{"compound": "Cu₄TiHf", "space_group": "Cmmm", "method": "r2SCAN", "sizes of spin moments (with spin-orbit coupling, Ti) [μB]": 0.67}
{"compound": "SnPuNa₂Te₄", "space_group": "P2/m", "method": "r2SCAN+rVV10", "sizes of spin moments (with spin-orbit coupling, Pu) [μB]": 4.62, "net spin moment (with spin-orbit coupling) [μB per formula unit]": 0.02}